Calculated properties

Ge₃Te₄ in R3̄m
functional: r2SCAN meta-GGA
density: 6.16 g/cm^3
energy above the convex hull of competing phases: 50 meV atom⁻¹
N(EF): 0.60 per eV per atom

NbLiO₃ in Pnma
functional: r2SCAN meta-GGA
density: 4.83 g/cm^3
energy above the convex hull of competing phases: 84 meV atom⁻¹
E_coh per atom: 6.02 eV/atom
experiment: NbLiO3 (trigonal 3m, R3c): density 4.64 g/cm³ (single crystal)

YInSe2 in R-3m
functional: r2SCAN+rVV10
density: 5.34 g/cm^3
energy above the convex hull of competing phases: 32 meV atom⁻¹
E_coh per atom: 4.59 eV/atom

Ni₅Mo in C2/m
functional: r2SCAN meta-GGA
density: 9.64 g/cm^3
energy above the convex hull of competing phases: 33 meV atom⁻¹
E_coh per atom: 4.82 eV/atom
N(EF): 1.01 per eV per atom

TaSnO₃ in C2
functional: r2SCAN meta-GGA
density: 6.91 g/cm^3
energy above the convex hull of competing phases: 108 meV atom⁻¹
E_coh per atom: 6.31 eV/atom

Th₅AsS₄ in Immm
functional: r2SCAN meta-GGA
density: 9.36 g/cm^3
energy above the convex hull of competing phases: 9 meV atom⁻¹
E_coh per atom: 6.38 eV/atom
N(EF): 0.62 per eV per atom

AuCu3-type In₃Y in Pm3̄m
functional: DFT-LDA
density: 7.84 g/cm^3
energy above the convex hull of competing phases: -99 meV atom⁻¹
N(EF): 0.49 per eV per atom

Mo₃Zn₂Li₂O₁₂ in P1̄
functional: r2SCAN+U
density: 4.03 g/cm^3
energy above the convex hull of competing phases: 15 meV atom⁻¹

ZnHo₂Sb₄ in P4̄m2
functional: r2SCAN+rVV10
density: 8.17 g/cm^3
energy above the convex hull of competing phases: 30 meV atom⁻¹
N(EF): 0.30 per eV per atom

wolframite-type MoMnO₄
functional: r2SCAN+U
density: 5.20 g/cm^3
energy above the convex hull of competing phases: -78 meV atom⁻¹
experiment: MoMnO4 (α, C2/m): density 4.05 g/cm³ (297 K, pycnometry)

kesterite-type ZnAg₂GeSe₄
functional: r2SCAN+rVV10
density: 5.70 g/cm^3
energy above the convex hull of competing phases: 6 meV atom⁻¹
E_coh per atom: 3.24 eV/atom

Sn₂SeS in Pmn2₁
functional: r2SCAN+rVV10
density: 5.59 g/cm^3
energy above the convex hull of competing phases: 5 meV atom⁻¹
E_coh per atom: 3.67 eV/atom

Ga₂BiSe₄ in P4/nnc
functional: r2SCAN+rVV10
density: 5.85 g/cm^3
energy above the convex hull of competing phases: -29 meV atom⁻¹
E_coh per atom: 3.40 eV/atom

Ti7Co16PbGe8 in Fm-3m
functional: r2SCAN meta-GGA
density: 8.57 g/cm^3
energy above the convex hull of competing phases: 93 meV atom⁻¹
E_coh per atom: 4.80 eV/atom
N(EF): 0.18 per eV per atom

Hg₅AgPd₆ in P2/m
functional: r2SCAN meta-GGA
density: 14.05 g/cm^3
energy above the convex hull of competing phases: -6 meV atom⁻¹
E_coh per atom: 2.71 eV/atom
N(EF): 0.23 per eV per atom

PbLi₂O₃ in C2/c
functional: r2SCAN meta-GGA
density: 6.88 g/cm^3
energy above the convex hull of competing phases: 9 meV atom⁻¹
E_coh per atom: 3.99 eV/atom

In₃Hf₂Mg₃ in P4/mmm
functional: r2SCAN meta-GGA
density: 7.31 g/cm^3
energy above the convex hull of competing phases: 51 meV atom⁻¹
E_coh per atom: 3.27 eV/atom
N(EF): 0.49 per eV per atom

Mg32Si15Sb in Im-3m
functional: r2SCANh
density: 2.14 g/cm^3
energy above the convex hull of competing phases: 9 meV atom⁻¹

GeB₃₁N₃₂ in Imm2
functional: r2SCAN+rVV10
density: 2.49 g/cm^3
energy above the convex hull of competing phases: 83 meV atom⁻¹
E_coh per atom: 6.80 eV/atom
N(EF): 0.04 per eV per atom

Er3NiAl3Ge2 in P-62m
functional: r2SCAN meta-GGA
density: 7.78 g/cm^3
energy above the convex hull of competing phases: -36 meV atom⁻¹
N(EF): 0.42 per eV per atom

Sc₄SiSe₃ in I4/mmm
functional: r2SCAN+rVV10
density: 4.57 g/cm^3
energy above the convex hull of competing phases: 2 meV atom⁻¹
E_coh per atom: 5.37 eV/atom
N(EF): 0.40 per eV per atom

W₂BaO₆ in C2/m
functional: r2SCAN+U
density: 7.08 g/cm^3
energy above the convex hull of competing phases: 68 meV atom⁻¹

Fe₂ThSi₂ in I4/mmm, spin-unpolarized
functional: r2SCAN meta-GGA
density: 8.54 g/cm^3
E_coh per atom: 5.43 eV/atom
N(EF): 0.65 per eV per atom

CoFe₆Ge in I4/mmm
functional: r2SCAN meta-GGA
density: 8.09 g/cm^3
energy above the convex hull of competing phases: 36 meV atom⁻¹
E_coh per atom: 4.64 eV/atom
N(EF): 0.45 per eV per atom

Sn₆Mn₆Y in P6/mmm
functional: r2SCAN meta-GGA
density: 7.35 g/cm^3
energy above the convex hull of competing phases: 4 meV atom⁻¹
E_coh per atom: 3.50 eV/atom
N(EF): 0.64 per eV per atom

V₆Cu₇O₁₉ in P1̄
functional: r2SCAN+U
density: 5.11 g/cm^3
energy above the convex hull of competing phases: 0 meV atom⁻¹

AlRh₆LaGe₃ in P6̄m2
functional: r2SCAN meta-GGA
density: 9.64 g/cm^3
energy above the convex hull of competing phases: 31 meV atom⁻¹
E_coh per atom: 5.53 eV/atom
N(EF): 0.40 per eV per atom

Sm3GaO6 in Cmc21
functional: r2SCAN+rVV10
density: 7.26 g/cm^3
energy above the convex hull of competing phases: -14 meV atom⁻¹

CdMgGe₂As₄ in I4̄
functional: r2SCAN meta-GGA
density: 4.84 g/cm^3
energy above the convex hull of competing phases: 3 meV atom⁻¹
E_coh per atom: 3.01 eV/atom

Ti2Cu in I4/mmm
functional: r2SCAN meta-GGA
density: 5.80 g/cm^3
energy above the convex hull of competing phases: -23 meV atom⁻¹
E_coh per atom: 4.53 eV/atom
N(EF): 0.45 per eV per atom

Co₂Hf₅Te₂ in Cmcm
functional: r2SCAN+rVV10
density: 11.72 g/cm^3
energy above the convex hull of competing phases: 38 meV atom⁻¹
E_coh per atom: 5.92 eV/atom
N(EF): 0.55 per eV per atom

Al₃₅GaAs₁₈P₁₈ in Pm
functional: r2SCANh
density: 3.12 g/cm^3
energy above the convex hull of competing phases: 9 meV atom⁻¹